| Crystal | Space group | Functional | Result |
|---|---|---|---|
| VMoNi | P4/nmm | r2SCAN | V 3d PDOS at E_F (states/eV/V atom) 1.00; Mo 4d PDOS at E_F (states/eV/Mo atom) 0.29; Ni 3d PDOS at E_F (states/eV/Ni atom) 0.45 |
| HfPdZn | P-62m | r2SCAN | Hf 5d PDOS at E_F (states/eV/Hf atom) 0.92; Pd 4d PDOS at E_F (states/eV/Pd atom) 0.15; Zn 3d PDOS at E_F (states/eV/Zn atom) 0.010 |
| Sc3PTe2 | C2/m | r2SCAN | Sc 3d PDOS at E_F (states/eV/Sc atom) 1.03; P 3p PDOS at E_F (states/eV/P atom) 0.031; Te 5s PDOS at E_F (states/eV/Te atom) 0.004; Te 5p PDOS at E_F (states/eV/Te atom) 0.067 |
| Sc6Co2Ag | Immm | r2SCAN | Sc 3d PDOS at E_F (states/eV/Sc atom) 1.06; Co 3d PDOS at E_F (states/eV/Co atom) 0.59; Ag 4d PDOS at E_F (states/eV/Ag atom) 0.067 |
| ZrNi5Sb | P4/mmm | r2SCAN | Zr 4d PDOS at E_F (states/eV/Zr atom) 0.24; Ni 3d PDOS at E_F (states/eV/Ni atom) 0.43; Sb 5s PDOS at E_F (states/eV/Sb atom) 0.090; Sb 5p PDOS at E_F (states/eV/Sb atom) 0.33 |
| La2MgSb2 | P4/mbm | r2SCAN+rVV10 | La 5d PDOS at E_F (states/eV/La atom) 0.19; La 4f PDOS at E_F (states/eV/La atom) 0.034; Sb 5s PDOS at E_F (states/eV/Sb atom) 0.002; Sb 5p PDOS at E_F (states/eV/Sb atom) 0.069 |
| MgIrGa3 | P2_1/m | r2SCAN | Ir 5d PDOS at E_F (states/eV/Ir atom) 0.39; Ga 4s PDOS at E_F (states/eV/Ga atom) 0.048; Ga 4p PDOS at E_F (states/eV/Ga atom) 0.20 |
| SrLaPd2Sb2 | P-3m1 | r2SCAN+rVV10 | Sr 4d PDOS at E_F (states/eV/Sr atom) 0.13; La 5d PDOS at E_F (states/eV/La atom) 0.25; La 4f PDOS at E_F (states/eV/La atom) 0.045; Pd 4d PDOS at E_F (states/eV/Pd atom) 0.19; Sb 5s PDOS at E_F (states/eV/Sb atom) 0.011; Sb 5p PDOS at E_F (states/eV/Sb atom) 0.31 |
| BaZn2Ga | Amm2 | r2SCAN | Ba 5d PDOS at E_F (states/eV/Ba atom) 0.76; Zn 3d PDOS at E_F (states/eV/Zn atom) 0.010; Ga 4s PDOS at E_F (states/eV/Ga atom) 0.034; Ga 4p PDOS at E_F (states/eV/Ga atom) 0.42 |
| Mg4ZrAg | P4/mmm | r2SCAN | Zr 4d PDOS at E_F (states/eV/Zr atom) 1.42; Ag 4d PDOS at E_F (states/eV/Ag atom) 0.021 |
| Ta3NbSn | C2/c | r2SCAN | Ta 5d PDOS at E_F (states/eV/Ta atom) 0.77; Nb 4d PDOS at E_F (states/eV/Nb atom) 0.91; Sn 5s PDOS at E_F (states/eV/Sn atom) 0.018; Sn 5p PDOS at E_F (states/eV/Sn atom) 0.14 |
| La2Ir4GaGe3 | P-4m2 | r2SCAN | La 5d PDOS at E_F (states/eV/La atom) 0.76; La 4f PDOS at E_F (states/eV/La atom) 0.10; Ir 5d PDOS at E_F (states/eV/Ir atom) 0.49; Ga 4s PDOS at E_F (states/eV/Ga atom) 0.045; Ga 4p PDOS at E_F (states/eV/Ga atom) 0.53; Ge 4s PDOS at E_F (states/eV/Ge atom) 0.042 |
| Ta2PdAl3 | P6_3/mmc | r2SCAN | Ta 5d PDOS at E_F (states/eV/Ta atom) 0.54; Pd 4d PDOS at E_F (states/eV/Pd atom) 0.16; Al 3p PDOS at E_F (states/eV/Al atom) 0.12 |
| Ba3FeO5 | Fmmm | r2SCAN+U | Ba 5d PDOS at E_F (states/eV/Ba atom) 0.033; Fe 3d PDOS at E_F (states/eV/Fe atom) 0.41; O 2p PDOS at E_F (states/eV/O atom) 0.37 |
| Sc4NiRu2Zn | R-3m | r2SCAN | Sc 3d PDOS at E_F (states/eV/Sc atom) 0.50; Ni 3d PDOS at E_F (states/eV/Ni atom) 0.29; Ru 4d PDOS at E_F (states/eV/Ru atom) 0.35; Zn 3d PDOS at E_F (states/eV/Zn atom) 0.021 |
| ZrVW | Imma | r2SCAN | Zr 4d PDOS at E_F (states/eV/Zr atom) 0.98; V 3d PDOS at E_F (states/eV/V atom) 1.45; W 5d PDOS at E_F (states/eV/W atom) 0.43 |